First-principles data

4H-SiC (P63mc), Ag on C's site, 4H polytype, hexagonal (h) C site, charge +3, no free-carrier scattering, 1e20 defects/cm³
functional: PBEsol (partly with r2SCAN force constants) + T-matrix and Boltzmann transport
remark: the same calculation in r2SCAN missed its lab check on dopants that give free carriers; from a small supercell, whose images affect the defect strongly
mean inverse phonon lifetime at 2 THz from the defect mass difference alone: 1.2 ns⁻¹
mean inverse phonon lifetime at 3 THz from the defect mass difference alone: 9.8 ns⁻¹
mean inverse phonon lifetime at 4 THz from the defect mass difference alone: 71 ns⁻¹
mean inverse phonon lifetime at 6 THz from the defect mass difference alone: 260 ns⁻¹
mean inverse phonon lifetime at 8 THz from the defect mass difference alone: 73 ns⁻¹
mean inverse phonon lifetime at 12 THz from the defect mass difference alone: 80 ns⁻¹

C (Fd-3m), O on C's site, charge +1, 1 unpaired electron, no free-carrier scattering, 1e20 defects/cm³
functional: PBEsol (partly with r2SCAN force constants) + T-matrix and Boltzmann transport
remark: the same calculation in r2SCAN missed its lab check on dopants that give free carriers; leaves out scattering by the defect's spin or reorientation; from a small supercell, whose images affect the defect strongly
mean inverse phonon lifetime at 4 THz from the defect mass difference alone: 0.0051 ns⁻¹
mean inverse phonon lifetime at 6 THz from the defect mass difference alone: 0.028 ns⁻¹
mean inverse phonon lifetime at 8 THz from the defect mass difference alone: 0.097 ns⁻¹
mean inverse phonon lifetime at 12 THz from the defect mass difference alone: 0.71 ns⁻¹
mean inverse phonon lifetime at 16 THz from the defect mass difference alone: 4.5 ns⁻¹
mean inverse phonon lifetime at 24 THz from the defect mass difference alone: 9.6 ns⁻¹

wurtzite ZnO (P6$_3$mc), Sb-on-Zn substitution (Sb$_\text{Zn}$), charge +3, no free-carrier scattering, 1e20 defects/cm³
functional: r2SCAN + T-matrix and Boltzmann transport
remark: this method missed its lab check on dopants that give free carriers; the change in the bonds probably reaches beyond the atoms calculated
mean inverse phonon lifetime at 1.5 THz from the defect mass difference alone: 1.1 ns⁻¹
mean inverse phonon lifetime at 2 THz from the defect mass difference alone: 5.8 ns⁻¹
mean inverse phonon lifetime at 3 THz from the defect mass difference alone: 23 ns⁻¹
mean inverse phonon lifetime at 4 THz from the defect mass difference alone: 17 ns⁻¹

diamond cubic Si (Fd$\bar{3}$m), substitutional N impurity (N$_\text{Si}$), charge +1, no free-carrier scattering, 1e20 defects/cm³
functional: PBEsol (partly with r2SCAN force constants) + T-matrix and Boltzmann transport
remark: the same calculation in r2SCAN missed its lab check on dopants that give free carriers
mean inverse phonon lifetime at 1 THz from the defect mass difference alone: 0.0080 ns⁻¹
mean inverse phonon lifetime at 1.5 THz from the defect mass difference alone: 0.042 ns⁻¹
mean inverse phonon lifetime at 2 THz from the defect mass difference alone: 0.14 ns⁻¹
mean inverse phonon lifetime at 3 THz from the defect mass difference alone: 1.4 ns⁻¹
mean inverse phonon lifetime at 4 THz from the defect mass difference alone: 7.8 ns⁻¹
mean inverse phonon lifetime at 6 THz from the defect mass difference alone: 22 ns⁻¹

B1 MgO, La-on-Mg substitution (La$_\text{Mg}$), charge +1, no free-carrier scattering, 1e20 defects/cm³
functional: r2SCAN + T-matrix and Boltzmann transport
remark: this method missed its lab check on dopants that give free carriers
mean inverse phonon lifetime at 2 THz from the defect mass difference alone: 3.6 ns⁻¹
mean inverse phonon lifetime at 3 THz from the defect mass difference alone: 65 ns⁻¹
mean inverse phonon lifetime at 4 THz from the defect mass difference alone: 460 ns⁻¹
mean inverse phonon lifetime at 6 THz from the defect mass difference alone: 59 ns⁻¹
mean inverse phonon lifetime at 8 THz from the defect mass difference alone: 28 ns⁻¹
mean inverse phonon lifetime at 12 THz from the defect mass difference alone: 21 ns⁻¹

wurtzite AlN, As-on-Al substitution (As$_\text{Al}$), neutral, 1e20 defects/cm³
functional: r2SCAN + T-matrix and Boltzmann transport
remark: this method missed its lab check
mean inverse phonon lifetime at 2 THz from the defect mass difference alone: 0.43 ns⁻¹
mean inverse phonon lifetime at 3 THz from the defect mass difference alone: 2.9 ns⁻¹
mean inverse phonon lifetime at 4 THz from the defect mass difference alone: 15 ns⁻¹
mean inverse phonon lifetime at 6 THz from the defect mass difference alone: 180 ns⁻¹
mean inverse phonon lifetime at 8 THz from the defect mass difference alone: 60 ns⁻¹
mean inverse phonon lifetime at 12 THz from the defect mass difference alone: 56 ns⁻¹

baddeleyite-type HfO$_2$, P-on-Hf substitution (P$_\text{Hf}$), charge -1, P relaxed off the site, no free-carrier scattering, 1e20 defects/cm³
functional: HSE06 (partly with r2SCAN force constants) + T-matrix and Boltzmann transport
remark: the same calculation in r2SCAN missed its lab check on dopants that give free carriers; the host's anharmonic force constants fit less well than usual
mean inverse phonon lifetime at 1.5 THz from the defect mass difference alone: 0.68 ns⁻¹
mean inverse phonon lifetime at 2 THz from the defect mass difference alone: 2.1 ns⁻¹
mean inverse phonon lifetime at 3 THz from the defect mass difference alone: 12 ns⁻¹
mean inverse phonon lifetime at 4 THz from the defect mass difference alone: 37 ns⁻¹
mean inverse phonon lifetime at 6 THz from the defect mass difference alone: 51 ns⁻¹
mean inverse phonon lifetime at 8 THz from the defect mass difference alone: 20 ns⁻¹

corundum-type Ga$_2$O$_3$, As-on-O substitution (As$_\text{O}$), charge -1, no free-carrier scattering, 1e20 defects/cm³
functional: r2SCAN + T-matrix and Boltzmann transport
remark: this method missed its lab check on dopants that give free carriers
mean inverse phonon lifetime at 1.5 THz from the defect mass difference alone: 0.18 ns⁻¹
mean inverse phonon lifetime at 2 THz from the defect mass difference alone: 0.61 ns⁻¹
mean inverse phonon lifetime at 3 THz from the defect mass difference alone: 4.1 ns⁻¹
mean inverse phonon lifetime at 4 THz from the defect mass difference alone: 12 ns⁻¹
mean inverse phonon lifetime at 6 THz from the defect mass difference alone: 18 ns⁻¹
mean inverse phonon lifetime at 8 THz from the defect mass difference alone: 18 ns⁻¹

GaInZnO$_4$ (R3m), Zr-on-Zn substitution (Zr$_\text{Zn}$), ordered model, charge +2, no free-carrier scattering, 1e20 defects/cm³
functional: PBEsol (partly with r2SCAN force constants) + T-matrix and Boltzmann transport
remark: the same calculation in r2SCAN missed its lab check on dopants that give free carriers; the real, disordered material conducts heat much less well
mean inverse phonon lifetime at 0.5 THz from the defect mass difference alone: 0.00089 ns⁻¹
mean inverse phonon lifetime at 1 THz from the defect mass difference alone: 0.016 ns⁻¹
mean inverse phonon lifetime at 1.5 THz from the defect mass difference alone: 0.10 ns⁻¹
mean inverse phonon lifetime at 2 THz from the defect mass difference alone: 0.57 ns⁻¹
mean inverse phonon lifetime at 3 THz from the defect mass difference alone: 10 ns⁻¹
mean inverse phonon lifetime at 4 THz from the defect mass difference alone: 16 ns⁻¹

ZB GaAs, Fe-on-Ga substitution (Fe$_\text{Ga}$), neutral, 5 unpaired electrons, 1e20 defects/cm³
functional: HSE06 (partly with r2SCAN force constants) + T-matrix and Boltzmann transport
remark: the same calculation in r2SCAN missed its lab check; leaves out scattering by the defect's spin or reorientation; the change in the bonds probably reaches beyond the atoms calculated
mean inverse phonon lifetime at 0.5 THz from the defect mass difference alone: 0.00041 ns⁻¹
mean inverse phonon lifetime at 1 THz from the defect mass difference alone: 0.0079 ns⁻¹
mean inverse phonon lifetime at 1.5 THz from the defect mass difference alone: 0.057 ns⁻¹
mean inverse phonon lifetime at 2 THz from the defect mass difference alone: 0.43 ns⁻¹
mean inverse phonon lifetime at 3 THz from the defect mass difference alone: 2.1 ns⁻¹
mean inverse phonon lifetime at 4 THz from the defect mass difference alone: 0.32 ns⁻¹

cubic BN, F-on-N substitution (F$_\text{N}$), neutral, 1e20 defects/cm³
functional: HSE06 (partly with r2SCAN force constants) + T-matrix and Boltzmann transport
remark: the same calculation in r2SCAN missed its lab check; from a small supercell, whose images affect the defect strongly; rough, as a distortion around the defect is nearly unstable
mean inverse phonon lifetime at 3 THz from the defect mass difference alone: 0.0034 ns⁻¹
mean inverse phonon lifetime at 4 THz from the defect mass difference alone: 0.011 ns⁻¹
mean inverse phonon lifetime at 6 THz from the defect mass difference alone: 0.062 ns⁻¹
mean inverse phonon lifetime at 8 THz from the defect mass difference alone: 0.22 ns⁻¹
mean inverse phonon lifetime at 12 THz from the defect mass difference alone: 1.7 ns⁻¹
mean inverse phonon lifetime at 16 THz from the defect mass difference alone: 8.7 ns⁻¹